1. clean hexagonal La$_{2}$O$_{3}$(0001), C atom (bonded to H and 2 C, and to La of the surface; one of 2 alike) of intact adsorbed aniline, coverage 0.83 per nm²: r2SCAN ΔSCF on r2SCAN+rVV10 geometries (remark: not checked against measurements; a little less sure, as it converged slowly) core-level C 1s binding-energy shift (relative to C bonded to H and 2 C in gaseous aniline, C-C 1.39 Å, the higher in binding energy of 2 such) -0.34 eV, initial-state part of the C 1s shift (relative to C bonded to H and 2 C in gaseous aniline, C-C 1.39 Å, the higher in binding energy of 2 such) 0.83 eV, final-state (screening) part of the C 1s shift (relative to C bonded to H and 2 C in gaseous aniline, C-C 1.39 Å, the higher in binding energy of 2 such) -1.17 eV
2. H/4H-SiC(0001) at a coverage of one H on every surface Si site, etch step (*C)3Si• + FNO(g) → (*C)3SiF + NO(g) (the dangling bond taking F from FNO), 0.98 nm² cell: HSE06-D3(BJ)//r2SCAN+rVV10 (remark: this method missed its lab check on barriers; no saddle was found; on the hexagonally stacked one of this polytype's two terraces; semilocal DFT tends to lower or remove radicals' barriers) overall activation barrier including desorption (largest uphill energy difference from any state to a later one) 0.11 eV
3. HBr adsorbed on Ge(111), with one H on each top Ge atom, coverage 0.80 per nm², intact: ωB97M-V//r2SCAN+rVV10 (remark: not checked against measurements) adsorption energy (negative if bound) -0.13 eV
4. the reaction Rh(hfac)(CO)2* → Rh(hfac)(CO)* + CO* on Rh(211) precovered with 5.6 O per nm², 1.78 nm² cell, hfac: hexafluoroacetylacetonate: RPBE//rev-vdW-DF2 (remark: it binds differently on the clean surface) difference in gas-referenced transition-state energy between the covered and clean surfaces (covered − clean) 1.38 eV
5. amorphous Al$_{2}$O$_{3}$ film on amorphous InGaZnO$_{4}$, O atom (bonded to 2 Ga at 1.78 to 1.95 Å and 1 Al at 1.94 Å; 3.9 Å from the defect's centre; 0.8 Å into the amorphous InGaZnO4 from the interface) at an O vacancy with added 2 H (charge +2; 1.7 Å into the amorphous InGaZnO4 from the interface) in a stack: PBEsol ΔSCF on HSE06 geometries (remark: atoms' shifts narrowly missed their lab check; one small model of the interface) defect-induced shift in the O 1s binding energy of the same atom 0.87 eV, O 1s chemical shift due to initial-state effects, relative to the same atom in the defect-free system 0.94 eV, core-hole screening contribution to the O 1s shift with respect to the same atom in the absence of the defect -0.07 eV
6. In-Ga-Zn oxide (amorphous, 1:4:1 metal atomic ratio), O atom (bonded to 1 In and 3 Ga; 2.42 Å from the defect) at interstitial H (charge -1; as a hydroxyl; nearest metals Ga at 2.3 Å, Zn at 2.6 Å, Ga at 2.6 Å, In at 2.8 Å and Zn at 2.9 Å): DFT (r2SCAN) (remark: such values missed their lab check; a learned potential made the glass; metals trap two of the electrons, and in HSE06 such forms are almost never as stable as charge +1; includes a lasting rearrangement of the glass) electric quadrupole coupling constant C_Q of the O-17 nucleus -2.63 MHz, asymmetry parameter of the nuclear quadrupole interaction 0.65
7. HfZrO4 in Pc, La on Zr's site next to W on Hf's site, an ordered alloy, in its lowest form at each charge: hybrid DFT (HSE06) (remark: the supercell may bias an open shell's anisotropy; not checked against measurements) (+1/0) charge transition level above the VBM at -1.5% hydrostatic volume change 3.191 eV, (+1/0) charge transition level above the VBM at +1.5% hydrostatic volume change 3.227 eV, Fermi level above E$_{V}$ at which the stable charge state changes between +1 and 0, with -2% biaxial strain in the (001) plane 3.166 eV, Fermi level above E$_{V}$ at which the stable charge state changes between +1 and 0, with +2% biaxial strain in the (001) plane 3.330 eV, (+1/0) charge transition level above the VBM at -1% strain under uniaxial stress along [100] 3.146 eV, (+1/0) charge transition level above the VBM at +1% strain under uniaxial stress along [100] 3.258 eV
8. a shorted capacitor of polar (Pca21) Hf0.5Zr0.5O2 (111) between Ir(111) electrodes, 6 cation planes thick, ordered alloy, fcc Ir strained to fit the film, abrupt single-domain model, polarization counted from cubic fluorite, with 1/2 O added for each outermost cation at its top interface, at the bottom electrode: TASK on r2SCAN+rVV10 geometries (remark: the same calculation in r2SCAN+rVV10 missed its lab check; includes any change in the interface's bonding) change in electron Schottky barrier height on polarization reversal (P away from minus toward the electrode) -0.11 eV
9. Ta(NH$_{2}$)I$_{4}$(a) + H(a) → Ta(NH$_{2}$)I$_{3}$(a) + HI(a) on an ε-TaN(10-11) slab terminated by N atoms: harmonic transition-state theory on rev-vdW-DF2 (remark: this method missed its lab check on barriers; the barrier may be far too high, as the path may not begin at the reactant's lowest pose; no saddle, and the path may rise further) common logarithm of the rate constant of the forward reaction in s⁻¹ per site, at 200 °C and unit coverages -11.2, common logarithm of the rate constant of the forward reaction in s⁻¹ per site, at 300 °C and unit coverages -7.0, common logarithm of the rate constant of the forward reaction in s⁻¹ per site, at 400 °C and unit coverages -4.1, log10 of the reverse reaction rate per site in s⁻¹ at unit coverages and 300 °C 2.9
10. N$_{2}$O on the bare GaN(10-10) surface, coverage 1.01 per nm², intact: r2SCAN+rVV10 (remark: not checked against measurements) adsorption energy (negative if bound) -1.14 eV
11. gaseous Ir(PF3)3, name: tris(trifluorophosphine)iridium: binary-encounter-Bethe (BEB) theory on G0W0 levels//ωB97X-D3(BJ) (remark: not checked against measurements) maximum total electron-impact ionization cross section 24.2 Å², electron energy at the ionization cross section maximum 99 eV
12. a-InGaO (In:Ga = 1:5), Ga atom (with a share of the trapped electrons; neighbours O at 1.93, 1.96 and 2.00 Å; nearest metal Ga at 2.62 Å; 1.3 Å from the defect) at an O vacancy (charge 0; the missing O was bonded to 1 In and 2 Ga; nearest metals Ga at 1.3 Å, Ga at 1.4 Å, In at 2.6 Å, Ga at 3.3 Å and In at 3.7 Å): DFT (r2SCAN) (remark: a learned potential made the glass) increase in s-electron count within the atomic sphere relative to the same atom without the defect 0.07
13. bixbyite In$_{2}$O$_{3}$ in Ia-3, #206, magnesium–molybdenum defect pair (Mg$_{\mathrm{In}}$–Mo$_{\mathrm{In}}$), charge +2, on the In site with 6 O at 2.18 Å and the In site with 6 O at 2.13 to 2.23 Å, atom: Mg with 6 O at 2.03 to 2.51 Å, part of the defect: PBEsol ΔSCF on r2SCAN geometries (remark: such values missed their lab check, which had only other elements; the frozen core may make Mg's shifts 10 to 20% too large) ΔE$_{B}$(Mg 2p) relative to Mg_In (q = -1) 1.23 eV
14. monoclinic BiSbTe$_{3}$ in P2/m, #10, cobalt at the bismuth position (Co$_{\mathrm{Bi}}$), an ordered alloy: hybrid DFT (HSE06) (remark: an unsure finite-size correction; spin-orbit coupling matters here, and is left out; less sure for a partly filled d or f shell; a charge may not be stable; this method missed its lab check) E(-/2-) - E$_{VBM}$ 0.63 eV, E$_{CBM}$ - E(-/2-) 0.01 eV
15. bilayer of PtSSe (S-Pt-Se from the bottom) sliding from AbC AbC to AbC BcA stacking, sites lettered from the bottom, anions in capitals: r2SCAN+rVV10 (remark: not checked against measurements) magnitude of ΔV across a lone PtSSe layer on this lattice 0.737 V, change in the potential step ΔV = V(vacuum above) − V(vacuum below) 78.0 mV, switchable out-of-plane polarization P_2D (half the absolute change in dipole per area) 0.345 pC/m, layer–layer binding energy E$_{b}$ in the AbC AbC stacking 20.39 meV/Å^2, barrier for layer sliding away from the AbC AbC registry 32.97 meV per unit cell, energy barrier per unit area for interlayer sliding away from AbC AbC stacking 2.927 meV/Å^2
16. Si vacancy defect near the (001) Si/Al$_{2}$O$_{3}$ interface, 8.6 Å into the Si from interface 1, the upper (001) face of Si against Al2O3, at a site bonded to 4 Si: hybrid DFT (HSE06) (remark: one site in one model; the defect moves or rebonds away from this site) net spin moment of the cell at charge -1 1 μ_B, shortest Si–Si internuclear distance across the vacancy with defect charge q = -1 2.42 Å, Hirshfeld spin moment of the Si atom carrying the most spin, charge state -1 0.45 μ_B
17. amorphous SiO$_{2}$ slab bearing 4.1 OH per square nanometer of surface, band of the Si-O stretch of OH bonded to Si (mixed with the bend of OH bonded to Si; Si-O stretch of O bonded to Hf and Si; the higher in wavenumber of 2 such; 2 modes per cell) at the reacting site before the step O-H* + (O)2Hf(C5H5)(NMe2)* → (O)3Hf(C5H5)* + HNMe2 (earlier: HfCp(NMe2)3 binds at O-H and loses NMe2 as HNMe2, then the grafted group loses NMe2 as HNMe2 to another O-H), 1.5 nm² cell: rev-vdW-DF2 (remark: not checked against measurements; one small patch, and a learned potential made the glass) infrared intensity per cell for polarization perpendicular to the surface 11 km/mol
18. hydroxylated monoclinic HfO$_{2}$(-111) with terminal and bridging OH densities of 2.3 and 2.3 nm⁻² respectively, band of the symmetric C-H stretch of CH3 bonded to C (one mode per cell) at the reacting site after the step O-H* + Ru(EtCp)(dmpd) → O-Ru(EtCp)* + Hdmpd (dmpd = 2,4-dimethylpentadienyl), 1.3 nm² cell: r2SCAN+rVV10 (remark: not checked against measurements; the product may have lower forms) infrared intensity per cell for polarization perpendicular to the surface 0.0 km/mol
19. cubic CoSi$_{2}$ in Fm-3m, #225, randomly distributed Si vacancies, 12.1 per 100 lattice sites, or 18% of the Si sites, begun with parallel moments: DFT (PBEsol) (remark: the lattice partly rebuilt itself on relaxing; a cell changed shape, which a film might not allow; not fully relaxed) site-averaged absolute magnetic moment 0.00 μ_B, largest absolute magnetic moment on any atom 0.01 μ_B
20. hcp Ru (11-22)[1-100] symmetrical tilt grain boundary containing S, 1.06 solute atoms per nm²: RPBE (remark: the same calculation in r2SCAN missed its lab check) impurity segregation energy at its preferred segregation site, relative to its preferred site in bulk ruthenium (negative if bound) -0.82 eV
21. zinc-blende InP in F-43m, #216, nitrogen–hydrogen defect pair (N$_{\mathrm{P}}$–H$_{\mathrm{i}}$), charge 0, C3v symmetry, local vibrational mode: the 2nd highest of 4, a bend or wag of H across its bond to N, 2-fold degenerate: RPBE at r2SCAN's lattice harmonic vibrational frequency (64-site supercell, single k-point) 836 cm^-1
22. otherwise adsorbate-free GaP(110), reaction Ga(CH3)2* → GaCH3* + CH3* (decomposition of an adsorbed fragment; the group's CH3 moves to a surface Ga atom that is bonded to its site, and its Ga atom bonds to a surface Ga atom that is bonded to its site) at two bonded surface atoms (Ga-CH3 and P-Ga(CH3)2), 1.25 nm² cell: RPBE//r2SCAN+rVV10 (remark: not checked against measurements) energy of reaction 0.14 eV
23. wurtzite BeO in P63mc, Li on Be's site next to interstitial H, in its lowest form at each charge: hybrid DFT (HSE06) (remark: not checked against measurements) ΔE^f (q = 0, hydrostatic, ΔV/V$_{0}$ = -1.5%) 148 meV, ΔE^f (q = 0, hydrostatic, ΔV/V$_{0}$ = +1.5%) -149 meV, formation energy at -2% (001) biaxial strain relative to the unstrained crystal, q = 0 366 meV, formation energy at +2% (001) biaxial strain relative to the unstrained crystal, q = 0 -362 meV, ΔE$_{form}$ (-1% strain, uniaxial stress ∥ [100], q = 0, most stable orientation) 65 meV, ΔE$_{form}$ (+1% strain, uniaxial stress ∥ [100], q = 0, most stable orientation) -74 meV
24. dissociative electron ionisation of an isolated SnF$_{4}$(AsH$_{3}$) molecule into SnF$_{4}$⁺, neutral AsH$_{3}$ and 2 outgoing electrons: CCSD(T)//ωB97X-D3(BJ) (remark: not checked against measurements) reaction threshold energy from thermochemistry at 0 K 14.74 eV
25. Al-doped antipolar orthorhombic Pbca ZrO$_{2}$ with 12.5% Al on the cation sites and 3.12% charge-compensating O vacancies on the O sites, clamped to the polar phase's (001) plane at 0% biaxial strain, in its own lowest orientation, one quasi-random Zr28Al4O62 cell: r2SCAN+rVV10 average QTAIM atomic charge of Al 2.59 e, average QTAIM atomic charge of Zr 2.68 e, average QTAIM atomic charge of O -1.38 e
26. Pd at the Σ19(331)[1-10] STGB in fcc Cu, substituting on the most compressed Cu site, one solute atom per 1.11 nm²: DFT (r2SCAN) (remark: this method missed its lab check) impurity segregation energy with respect to the substitutional position in bulk Cu (negative = attractive) 0.13 eV
27. orthorhombic CaNiIn$_{4}$ in Cmcm, #63, (101) top surface, current along [10-1], single crystal with fully diffuse surfaces: r2SCAN + a Boltzmann size-effect model (remark: not checked against measurements; its bulk resistivity comes from a calculation that missed its lab check) resistivity at 295 K for a film thickness of 5 nm 30.9 μΩ-cm, resistivity at 295 K for a film thickness of 10 nm 22.5 μΩ-cm, resistivity at 295 K for a film thickness of 20 nm 17.9 μΩ-cm
28. H interstitial in amorphous In-Ti-O (In:Ti = 5:1): DFT (r2SCAN) (remark: a learned potential made the glass; not checked against measurements; the RPA puts such levels lower in energy; single trapped electrons weren't searched, and may be lower in hybrids) standard deviation across samples of the (+1/-1) charge transition level, using the most stable site for each charge state (hydride only for charge -1) 0.08 eV, inter-sample standard deviation of the +1/-1 thermodynamic charge transition level, between the lowest-energy sites of each charge state 0.08 eV
29. reaction Ni(dmap)2* + H* → Ni(dmap)* + Hdmap* on Al-terminated Ni2Al3(10-11), Hdmap: 1-dimethylamino-2-propanol, dmap: 1-dimethylamino-2-propoxide: optB88-vdW//rev-vdW-DF2 (remark: the same calculation in rev-vdW-DF2 missed its lab check; the barrier may be far too high, as the path may not begin at the reactant's lowest pose; an earlier saddle may be higher) E$_{act}$ vs. separately adsorbed reactants 1.97 eV
30. N on O's site near the interface of amorphous Al2O3 on β-Ga2O3(-201), 1.1 Å into the β-Ga2O3 from interface 1: TASK (remark: one site in one model; the same calculation in HSE06 missed its lab check) thermodynamic transition level ε(+1/0) relative to the β-Ga$_{2}$O$_{3}$ VBM 0.13 eV, thermodynamic transition level ε(0/-1) relative to the β-Ga$_{2}$O$_{3}$ VBM 2.24 eV
31. clean (-111) face of ZrO$_{2}$ in the monoclinic phase, Al atom (bonded to O and 2 C, and to O of the surface) of intact adsorbed AlMe2(OiPr), coverage 0.75 per nm²: HSE06 ΔSCF on r2SCAN+rVV10 geometries (remark: its lab check passed, but had no case like this; its calibration, in a metal, may not carry over) E$_{B}$(Al 2p3/2) (adsorbate-free surface E$_{vac}$ = 0, calibrated to one experimental line) 78.26 eV
32. clean Ir(111), C atom (bonded to H, O and 2 C; one of 4 alike) of intact adsorbed Ti(OiPr)4, coverage 0.63 per nm²: RPBE ΔSCF on r2SCAN+rVV10 geometries (remark: not checked against measurements) core-level C 1s binding-energy shift (relative to C bonded to H, O and 2 C in gaseous Ti(OiPr)4, after adding the adsorbate-free surface's work function) -0.47 eV